Calculated properties

Compound & Case & Functional & Remark & E$_{a}$,fwd [eV] & Total-energy change from initial to final state [eV] \\
\hline
a Si dangling bond (backed by three O) near the interface of SiO2 on Si0.5Ge0.5(001) strained to Si & 3.6 Å into the amorphous SiO2 from interface 2, total charge 0, reaction: Si-H + HF → Si-F + H2 & RPBE & one path at one site in one model; the reactants have a lower arrangement; not checked against measurements & 1.06 & -1.61 \\